DFT results

Formula; System; Functional; Remark; Result
(0001) facet of a graphite crystal; one impact of a neutral 30 eV Ar atom, incident at 90° to the surface plane, undeflected path 0.08 Å from one C and 1.36 Å from a second, both in the topmost layer, target temperature 0 K, depth increasing inward from the highest host atom; r2SCAN molecular dynamics; one trajectory, not a mean; "depth of the projectile (at 1.1 fs) -3.42 Å; depth of the projectile (at 6.5 fs) -2.77 Å; depth of the projectile (at 12 fs) -2.12 Å; depth of the projectile (at 17.9 fs) -1.48 Å; depth of the projectile (at 22.5 fs) -1.11 Å; depth of the projectile (at 29.4 fs) -0.79 Å"
clean W(110); one impact of a neutral 50 eV Ar atom, 0° off normal, aimed 0.1 Å from the uppermost W, initial line of flight 0.10 Å from top W and 1.48 Å from W at depth 2.1 Å, T_sub = 0 K, depth w.r.t. the uppermost host atom (+ below, − above); r2SCAN molecular dynamics; one trajectory, not a mean; "depth of the projectile (at 27.1 fs) -1.51 Å; depth of the projectile (at 33.6 fs) -2.16 Å; depth of the projectile (at 39.7 fs) -2.80 Å; depth of the projectile (at 45.8 fs) -3.43 Å; depth of the projectile (at 51.8 fs) -4.07 Å"
rearranged form of amorphous SiO2 with F; one impact of a neutral 5 eV H atom, incident along the normal, on a line that passes 0.56 Å from F 1.4 Å below the top and 0.92 Å from Si 2.3 Å below the top, slab at 0 K, depths below the host's highest atom, negative above it; r2SCAN molecular dynamics; "one trajectory, not a mean; a learned potential made the glass"; "depth of the projectile (at 0.3 fs) -1.40 Å; depth of the projectile (at 2.3 fs) -0.77 Å; depth of the projectile (at 4.4 fs) -0.15 Å; depth of the projectile (at 6.7 fs) 0.47 Å; depth of the projectile (at 8.6 fs) 0.79 Å; depth of the projectile (at 10.3 fs) 0.88 Å"
rearranged form of amorphous Si3N4 with F and NH; one impact of a neutral 50 eV Ar atom, incident along the normal, on a line that passes 1.77 Å from H 0.7 Å above the top and 1.30 Å from N at the top, slab at 0 K, depths below the host's highest atom, negative above it; r2SCAN molecular dynamics; "one trajectory, not a mean; a learned potential made the glass"; "depth of the projectile (at 25 fs) 0.19 Å; depth of the projectile (at 33.1 fs) 0.55 Å; depth of the projectile (at 58.3 fs) 0.79 Å; depth of the projectile (at 100.8 fs) 0.25 Å; depth of the projectile (at 157.3 fs) -1.52 Å; depth of the projectile (at 190.2 fs) -2.72 Å"
clean Pt(111); one impact of a neutral 6.8 eV Xe atom, 45° off-normal incidence, aimed along a line 0.89 Å from one top-layer Pt atom and 1.11 Å from another, substrate temperature 0 K, depths relative to the highest substrate atom, negative above it; r2SCAN molecular dynamics; one trajectory, not a mean; "depth of the projectile (at 1.3 fs) -4.34 Å; depth of the projectile (at 24 fs) -3.83 Å; depth of the projectile (at 44.4 fs) -3.37 Å; depth of the projectile (at 64.8 fs) -2.91 Å; depth of the projectile (at 85.6 fs) -2.45 Å; depth of the projectile (at 107.9 fs) -2.04 Å"
MoS2 (monolayer); one impact of a neutral 15 eV Ar atom, incident at 90° to the surface plane, undeflected path 1.44 Å from one S and 1.89 Å from a second, both in the topmost layer, target temperature 0 K, depth increasing inward from the highest host atom; r2SCAN molecular dynamics; one trajectory, not a mean; "depth of the projectile (at 70.3 fs) -0.70 Å; depth of the projectile (at 88.2 fs) -1.36 Å; depth of the projectile (at 101.4 fs) -2.01 Å; depth of the projectile (at 113.9 fs) -2.66 Å; depth of the projectile (at 126.2 fs) -3.31 Å"
Br-passivated 2×1 Si(100) surface with each dimer atom capped by a single Br; one impact of a neutral 15 eV Ar atom, incident along the normal, aimed at a point 0.1 Å from the middle of the widest gap between the top atoms, on a line that passes 1.90 Å from Si 1.2 Å below the top and 0.15 Å from Si 2.5 Å below the top, slab at 0 K, depths below the host's highest atom, negative above it; r2SCAN molecular dynamics; one trajectory, not a mean; "depth of the projectile (at 1.3 fs) -5.04 Å; depth of the projectile (at 8.9 fs) -4.39 Å; depth of the projectile (at 16.6 fs) -3.74 Å; depth of the projectile (at 24.4 fs) -3.09 Å; depth of the projectile (at 32.5 fs) -2.45 Å; depth of the projectile (at 40.8 fs) -1.80 Å"
p(2×2) buckled-dimer model of the bare Si0.5Ge0.5(100) surface; one impact of a neutral 50 eV Ar atom, incident at 75° from the normal, on a line that passes 1.98 Å from Ge at the top and 1.95 Å from Si 0.9 Å below the top, slab at 0 K, depths below the host's highest atom, negative above it; r2SCAN molecular dynamics; one trajectory, not a mean; "depth of the projectile (at 0.8 fs) -2.63 Å; depth of the projectile (at 5 fs) -2.46 Å; depth of the projectile (at 9.2 fs) -2.29 Å; depth of the projectile (at 13.4 fs) -2.13 Å; depth of the projectile (at 17.7 fs) -1.97 Å; depth of the projectile (at 22 fs) -1.85 Å"
chlorinated monoclinic HfO2(-111), with 2.3 terminal Cl and 6.9 bridging Cl per nm²; one impact of a neutral 25 eV Ar atom, perpendicular impact on a slab at 0 K, lateral offsets of 0.48 Å from Cl lying 1.1 Å above the uppermost host atom and 1.72 Å from Hf lying 0.6 Å below it, depth positive below that atom; r2SCAN molecular dynamics; one trajectory, not a mean; "depth of the projectile (at 1.2 fs) -4.77 Å; depth of the projectile (at 7.1 fs) -4.12 Å; depth of the projectile (at 13 fs) -3.47 Å; depth of the projectile (at 19.3 fs) -2.83 Å; depth of the projectile (at 23.9 fs) -2.46 Å; depth of the projectile (at 29.7 fs) -2.19 Å"
clean Mo(110); one impact of a neutral 25 eV Ar atom, incident at 90° to the surface plane, undeflected path 1.56 Å from one Mo and 1.68 Å from a second, both in the topmost layer, target temperature 0 K, depth increasing inward from the highest host atom; r2SCAN molecular dynamics; one trajectory, not a mean; "depth of the projectile (at 49.7 fs) -0.09 Å; depth of the projectile (at 118.2 fs) -1.04 Å; depth of the projectile (at 139.9 fs) -1.70 Å; depth of the projectile (at 160.2 fs) -2.35 Å; depth of the projectile (at 199.8 fs) -3.65 Å"